According to r²SCAN on HSE06 geometries, a Ge–vacancy defect pair (Ge_Al–v_N) in w-aluminium nitride (charge -3, spin 1/2, about Cs symmetry, nucleus: N with 4 Al at 1.88 to 1.92 Å, 3.76 Å from the atom with the most spin, mean of 2 alike) (remark: in a test radical the isotropic part was over 25% off the all-electron value) has an a_iso(¹⁴N) of 12.1 MHz and a ¹⁴N anisotropic hyperfine constant b (A∥ = a + 2b) of 1.74 MHz.